Simulation summary

Al₃AsP₂ in P3m1 by DFT-PBEsol => static dielectric constant 10.9
CoPtNi in Imm2 by vdW-DF-cx => calculated band gap 0.00 eV
MoNbO₅ in Amm2, +1% isotropic strain within the (010) plane by PET-OMat-S (machine-learned potential) => energy relative to the unstrained cell 3.206 meV/atom, mean in-plane stress, positive in tension 3.609 GPa
Ga₃InN₄ in Pm by r²SCAN+D3(BJ)-ATM => lowest optical phonon at the zone centre (negative if imaginary) 106.4 cm⁻¹
B1 CsI, -3% isotropic strain within the (001) plane by PBE+D3(BJ) => calculated smallest direct gap 4.057 eV; vs measured: unstrained CsI (Pm-3m): band gap 6.4 eV (host lattice of activated phosphor)
Cu2FeSiTe4 in Fmm2, -0.8% biaxial strain in the (001) plane by SevenNet-0 (machine-learned potential) => volume 26.8 Å³ per atom
H₂CdSiO₄ in Pm by DFT-PBEsol => electron effective mass 0.33 electron masses
InSbSe2Te in R3m by PBE+D3(BJ) (remark: doubtful: the gap is so narrow that the bands may be inverted) => hole mass (harmonic mean over directions) 0.445 m_e